Compound; System; Theory; Remark; S 2p3/2 CLS relative to S coordinated to 2 H in an isolated H2S molecule, with the pre-adsorption surface work function added [eV]; S 2p3/2 binding-energy shift excluding final-state relaxation, with the pre-adsorption surface work function added (reference: S bonded to 2 H in gas-phase H2S) [eV]; Screening contribution to the S 2p3/2 binding energy shift with respect to S bound to 2 H in gaseous H2S, with the work function of the adsorbate-free surface added [eV]
bare (110) face of RuAl; S atom (bonded to 2 Ru and Al of the surface) of adsorbed atomic S, adsorbed at an areal density of 1.00/nm²; r2SCAN ΔSCF on r2SCAN+rVV10 geometries; not checked against measurements; -4.15; 0.63; -4.78